Task: estimate the r²SCAN result for an In atom (bonded to 5 O at 2.07 to 2.20 Å) in In-Ga-Zn oxide (amorphous, 2:1:1 metal atomic ratio) (pristine structure from quench run 5) (remark: such values missed their lab check, which had only other elements; a learned potential made the glass).
Answer: quadrupole coupling C_Q of ¹¹⁵In 170 MHz and field-gradient asymmetry η 0.87

Task: estimate the CCSD(T)//ωB97X-D3(BJ) result for the gas-phase dissociative ionization e⁻ + HfH(NMe2) → HfH⁺ + NMe2 + 2 e⁻ (remark: not checked against measurements; the spin-orbit correction may lower a closed shell slightly too much).
Answer: thermochemical threshold energy at 0 K 11.03 eV

Task: estimate the PBE0-D3(BJ) result for the gas-phase reaction GaMe2Cl + NH3 → GaMeCl(NH2) + CH4.
Answer: magnitude of the transition state's imaginary frequency 1520 cm-1, N-H distance in the transition state (breaking bond) 1.354 Å, Ga-C distance in the transition state (breaking bond) 2.226 Å, C-H distance in the transition state (forming bond) 1.401 Å and Ga-N distance in the transition state (forming bond) 1.962 Å

Task: estimate the ωB97X-D3(BJ) result for gaseous CoO2⁻ (quintet, anion of: cobalt dioxide).
Answer: zero-point energy 0.119 eV

Q: What does r2SCAN+rVV10 give for the reaction O-AlEt2* + NH2 → O-AlEt(CH2CH2)* + NH3 (hydrogen abstraction by a radical; following O-H* + AlEt3 → O-AlEt2* + C2H6; the grafted Al is bonded to one O and one OH of the surface) on α-cristobalite SiO2(101) with a single-silanol density of 4.9 nm⁻² (cell area 1.63 nm²)?
A: The zero-point correction to the activation barrier (from the adsorbed state) is -0.04 eV, the zero-point correction to the transition-state energy (relative to the separated reactants) is 0.04 eV and the zero-point correction to the reaction energy (from the separated reactants to the separated products) is 0.03 eV.

Task: estimate the binary-encounter-Bethe (BEB) theory on Hartree-Fock orbitals with an ωB97M-V threshold result for gaseous IrF(NH2) (name: amidofluoroiridium) (remark: not checked against measurements; Hartree-Fock's electronic state may differ from DFT's; a ground state's spin is unsure).
Answer: total electron-impact ionization cross section at 70 eV 8.63 Å², total electron-impact ionization cross section at 100 eV 8.71 Å², total electron-impact ionization cross section at 200 eV 7.36 Å², total electron-impact ionization cross section at 500 eV 4.57 Å² and total electron-impact ionization cross section at 1000 eV 2.84 Å²

Task: estimate the transition-state theory on HSE06-D3(BJ)//r2SCAN+rVV10 result for the reaction NH3(g) + H* → NH2* + H2(g) (exchange with a surface group; the two bonds swap partners) at a surface Si atom at a step's edge on bilayer-stepped 4H-SiC(000-1):H surface (2.62 nm² supercell) (remark: not checked against measurements).
Answer: log10 of the rate of crossing the barrier in s⁻¹ (from the gas at 1 Torr, per free site, 1100 °C) -4.7, log10 of the rate of crossing the barrier in s⁻¹ (from the gas at 1 Torr, per free site, 1350 °C) -3.2 and log10 of the rate of crossing the barrier in s⁻¹ (from the gas at 1 Torr, per free site, 1600 °C) -2.2

Task: estimate the PBE0-D3(BJ) on r2SCAN+rVV10 geometries result for one NO molecule in low-k organosilicate glass (SiCOH) with a 1:3 CH3:Si ratio (Si30C10O55H30 supercell) (diffusion bottleneck in a single cell, its center 2.06 Å from the closest atom of the guest-free glass, closest contact d(N–H) = 2.42 Å) (remark: not checked against measurements; the glass is a bond-switching model; the search can miss sites where the gas takes an electron or reacts; the gas only turns or shifts at the saddle; the top is approximate, as no saddle converged).
Answer: barrier to permeation (highest point of the easiest path through the glass, relative to the free gas) 0.29 eV and barrier to diffusion (highest point of the easiest path through the glass, relative to the lowest site) 0.52 eV

Q: What does PBEsol ΔSCF on r2SCAN+rVV10 geometries give for an O atom (bonded to H and C, and to Al of the surface; donating an H bond to O) of intact adsorbed hexafluoroacetylacetone (enol) on pristine NiAl (110) facet (θ = 1.08 nm⁻²) (remark: its lab check passed, but had no case like this)?
A: The core-level O 1s binding energy (from the Fermi level, calibrated to one measured line) is 533.22 eV.

Q: What does HISS give for Cl on O's site in amorphous In-Ga-Zn oxide (In:Ga:Zn = 1:4:1) (at an O site originally bonded to Ga at 1.91 Å, Zn at 1.92 Å, In at 2.44 Å) (remark: a learned potential made the glass; not checked against measurements; one site in one model; includes a lasting rearrangement of the glass)?
A: The transition level below conduction band (+1/-1) is -0.83 eV.

Q: What does r²SCAN give for a Ga atom (bonded to 4 O; 3.06 Å from the defect) (the lower in shift of 2 such) at interstitial H (charge +1; as a hydroxyl; nearest metals Zn at 2.3 Å, Ga at 2.4 Å, Zn at 2.6 Å, Zn at 2.8 Å and Ga at 3.1 Å) in a-Ga-Zn-O (cation ratio Ga:Zn = 2:1) (remark: not checked against measurements; a learned potential made the glass; without the cell's charged background, about 0.2 eV higher per unit of positive charge; with the core hole its sign may differ)?
A: The initial-state Ga 1s binding-energy shift (relative to its element's mean in the defect-free film) is -0.29 eV and the initial-state Ga 1s binding-energy shift (relative to the same atom without the defect) is 0.16 eV.

Task: estimate the r2SCAN+rVV10 result for the reaction P-O + HF → P-F + H-O of one molecule with one P-O bond in BPSG dielectric containing three boron and two phosphorus atoms per 14 silicon atoms (represented by Si28B6P4O75) (at one 1.56 Å bond picked for a low transition state, with the attacked P bonded to 4 O, and the leaving O to 1 P and 1 Si at an angle of 147° to the bond, at the transition state) (remark: the glass is a bond-switching model; other bonds change too; the highest of 3 saddles; the H passes by way of another atom; a higher saddle may lie on the way).
Answer: Bader charge of the attacked P 3.78 e, Bader charge of the leaving O -1.52 e, Bader charge of the molecule's F -0.80 e and Bader charge of the transferred H 0.69 e